- Si:As (Fd-3m, [As] = 7.7×10²⁰ cm⁻³, 1.56% of Si sites), periodic array of neutral dopants, at the undoped r2SCAN lattice, no spin-orbit coupling: LAK on r2SCAN geometries (remark: not checked against measurements) n/ND 1
- zinc-blende AlP in F-43m, Zn on Al's site, charge -1: r2SCAN meta-GGA d_Zn–P (4 nearest P) 2.37 angstrom, Zn–P stretching force constant for the 4 nearest P neighbors 4.3 eV/Å²